Simulation summary

HSE06 ΔSCF on r2SCAN+rVV10 geometries run on fluorinated bixbyite In2O3(111), with 3.4 bridging F per nm², surface In atom (bonded to 5 O, and to O of the adsorbate; 1.5 Å below the adsorbate-free surface's top heavy atom) beside reacted acetylacetone (enol) (split into C5H7O2 (on In) and H (on O)), coverage 0.56 per nm² (remark: its lab check passed, but had no case like this; other products may be lower) finished: core-level In 3d5/2 binding-energy shift (relative to the substrate's own line) = 0.63 eV